formula  space group  case  theory  remark  result
NiBi2F8  -  neutral Bi vacancy in a sheet, 33-atom cell  BEEF-vdW  -  total spin moment per cell 7 μB; largest single-site spin moment (m_max) 1.840 μB
Ni₄MgP₂  R3̄m, #166  (101̄1) face, 9.7 Å slab  r²SCAN  -  average nearest-neighbor distance 2.253 Å; film thickness measured between the outermost atomic centers 8.359 Å; closest atom–atom distance 2.148 Å
Mg5NiRh5P  C2/m  close pair  mBEEF  doubtful: it includes the strain energy of another functional's geometry  energy of the pair relative to the two isolated defects 0.117 eV
RhFe₄Cr  F4̄3m, #216  -  GAM  -  magnetic moment per atom 2.6 μB/atom